orthorhombic Bi₄O₄TeS in #65 by LDA => ω_max(Γ) of the simulation cell 478.8 cm-1
rhombohedral palladium aluminum oxide PdAlO₂ in #166 by MACE-MPA-0 (machine-learned potential) => ω_max(Γ) of the simulation cell 568.6 cm-1